Calculated properties

| formula | space group | system | theory | remark | result | lab value |
|---|---|---|---|---|---|---|
| CaO2 | C2/c, monoclinic | Cl at the O position | r2SCAN with HSE06 band edges | - | zero phonon line (electron capture at charge 0) 3.35 eV; relaxation energy (electron capture at charge 0) 1.91 eV; mean phonon energy (electron capture at charge 0) 35 meV; lower bound on the Huang Rhys factor (electron capture at charge 0) 54.4; classical barrier to nonradiative capture (electron capture at charge 0) 0.28 eV; emission peak if radiative (electron capture at charge 0) 1.45 eV | - |
| CuSCN | P63mc, hexagonal | Cl at the S position | DFT-HSE06 | - | transition level above valence band (0/-1) 1.06 eV; transition level below conduction band (0/-1) 2.14 eV | - |
| AgAlP2Se6 | C2, monoclinic | - | r2SCAN+rVV10 | - | exfoliation energy 16.5 meV/Å²; exfoliation energy 58 meV/atom; layer ionisation energy 5.70 eV; layer electron affinity 3.79 eV | - |
| CsCl-type LaAg | Pm-3m | (111) surface, ending in Ag over La | DFT-r2SCAN | - | work function 3.16 eV | - |
| MgCu2-type YNi2(100) slab | - | terminated by a half-occupied layer of Y, with 2 Ni beneath | DFT-r2SCAN | - | work function 3.22 eV | - |
| Na2Se3 | Pnma, orthorhombic | O at the Se position, site 4c at 0.25 0.25 0.84 | r2SCAN with HSE06 band edges | further charges may be stable | transition level above valence band (+1/0) 0.26 eV; transition level below conduction band (+1/0) 1.14 eV | - |
| YIrSi(100) slab | Pnma, orthorhombic | Ir-terminated, with Si beneath | DFT-r2SCAN | - | work function 5.08 eV | - |
| β-Ga2O3 | - | As interstitial migration, +5 charge state | DFT-r2SCAN | r2SCAN's barrier changed by +0.31 eV from the smaller supercell to the larger, so it may not be converged in the cell's size; In r2SCAN a form with the displaced host atom further from the guest, or the host further rearranged, lies up to 0.4 eV below the lowest compact form; this method missed its lab check | migration barrier (along [0 0 1]) 1.36 eV | - |
| HfSiO4 | I41/amd, tetragonal | - | DFT-r2SCAN | - | formation energy -3.45 eV/atom | formation enthalpy = -2050.6 kJ/mol, or -3.5422 eV/atom (hafnon (zircon structure), 298 K, drop solution calorimetry) |
| Fe2Al3(101) slab | I4/mmm, tetragonal | terminated by a half-occupied layer of Al, with Al and Fe beneath | DFT-r2SCAN | - | outer atoms move out from slab middle (Al) -0.16 Å | - |
| Hf5CN4(10-11) slab | R-3m, rhombohedral | terminated by a half-occupied layer of Hf, with N, Hf, N, Hf and C beneath | DFT-r2SCAN | - | tensile surface stress averaged over directions -0.6 N/m | - |
| K2SeBr6 | P4/mnc | (201) surface, ending in half a plane of Br over half a plane of Br, half a plane of K2Br2, half a plane of Br, Se, half a plane of Br and K2Br2, from the bulk band edges | r2SCAN+rVV10 | - | ionization potential 6.74 eV | - |
| AlIrO4(100) slab | Cmmm, orthorhombic | O-terminated, with AlIrO2 beneath | DFT-r2SCAN | - | surface energy 1.82 J/m2 | - |
| Fe8Al(101) slab | I4/mmm, tetragonal | terminated by 3 Fe, with Fe2Al beneath | DFT-r2SCAN | - | moment within spheres of topmost atoms (Fe) 2.97 μB | - |
| half-Heusler ScPtSb(100) slab | - | terminated by a half-occupied layer of Pt, with ScSb beneath, from the bulk band edges | DFT-HSE06 | - | electron affinity 3.13 eV | - |
| La2Si2O7 | C2/m | Al on Si's site | r2SCAN with HSE06 band edges | - | emission width at 300 K (electron capture at charge 0) 0.67 eV | - |
| Bi2SeS2(101) slab | Immm, orthorhombic | terminated by a half-occupied layer of Se, with S beneath, from the bulk band edges | DFT-HSE06 | - | ionization potential 5.73 eV | - |
| AgZn2AlTe4 | I-42m, tetragonal | H in an interstitial position, in the growth that favours it most | r2SCAN+rVV10 with HSE06 band edges | - | formation energy with Fermi level in mid gap 1.86 eV | - |
| wurtzite ZnO | P63mc, hexagonal | Sn at the Zn position neighboring In at the Zn position | DFT-HSE06 | - | binding energy (positive if they attract) (In_Zn(+1) + Sn_Zn(+2) → In_Zn–Sn_Zn(+3)) -0.87 eV; binding energy (positive if they attract) (In_Zn(+1) + Sn_Zn(+1) → In_Zn–Sn_Zn(+2)) -0.50 eV; binding energy (positive if they attract) (In_Zn(+1) + Sn_Zn(+1) + e⁻ → In_Zn–Sn_Zn(+1)) 0.07 eV | - |
| monoclinic GeP | - | small hole polaron | r2SCAN+rVV10 | no self-trapped carrier was found | trapping energy 0.00 eV | - |
| Ca2LaSbO6(010) slab | P21/c, monoclinic | O-terminated, with O and O beneath, from the bulk band edges | DFT-HSE06 | - | electron affinity 1.22 eV | - |
| TiCrC2 | P63/mmc, hexagonal | - | DFT-r2SCAN | - | volume 9.1 Å³/atom | - |
| Ca5AuZn2(110) slab | I4/mcm, tetragonal | terminated by a half-occupied layer of Ca2Au2, with 2 Ca beneath | DFT-r2SCAN | - | surface energy 0.75 J/m2 | - |
| NiAs-type MnSb(0001) slab | - | terminated by a half-occupied layer of Sb, with Mn beneath | DFT-r2SCAN | - | moment within spheres of topmost atoms (Mn) 4.06 μB | - |
| wurtzite GaN | P63mc, hexagonal | Li in an interstitial position neighboring Fe at the Ga position | DFT-HSE06 | - | binding energy (positive if they attract) (Fermi level at the valence band's top) 0.04 eV; binding energy (positive if they attract) (Fermi level at mid-gap) 0.04 eV; binding energy (positive if they attract) (Fermi level at the conduction band's bottom) 0.79 eV; binding energy (positive if they attract) (between neutral defects) 1.24 eV | - |
| Sc3Mg3Rh2(10-10) slab | P-62m, hexagonal | terminated by a half-occupied layer of ScMg, with Mg beneath | DFT-r2SCAN | - | outer atoms move out from slab middle (Mg) -0.44 Å; outer atoms move out from slab middle (Sc) -0.50 Å | - |
| RbPbIO6(10-12) slab | P6322, hexagonal | O-terminated, with O beneath, from the bulk band edges | DFT-r2SCAN | - | ionization potential 7.20 eV | - |
| NaBH4 | P42/nmc | Ca on Na's site, in equilibrium with the phases into which the crystal would decompose | r2SCAN with HSE06 band edges | - | formation energy with Fermi level in mid gap 0.10 eV | - |
| NiHfF6(100) slab | Fm-3m, cubic | terminated by a half-occupied layer of F, with NiHfF4 beneath, from the bulk band edges | DFT-HSE06 | - | electron affinity 3.29 eV | - |
| NaBaPdH3 | P63/mmc | Na vacancy, in equilibrium with the phases into which the crystal would decompose | r2SCAN with HSE06 band edges | - | formation energy with Fermi level in mid gap 0.85 eV | - |
| SrSi2O5(001) slab | Cmce, orthorhombic | Sr-terminated, with 2 O beneath | DFT-r2SCAN | - | tensile surface stress averaged over directions 0.0 N/m | - |
| Sn2P2Se6 | P21/c, monoclinic | Cl at the Se position, site 4e at 0.1 0.19 0.94, in the growth that favours it most | r2SCAN+rVV10 with HSE06 band edges | further charges may be stable | formation energy with Fermi level at valence band top (charge +1) -0.14 eV; formation energy with Fermi level at valence band top (charge -1) 1.73 eV | - |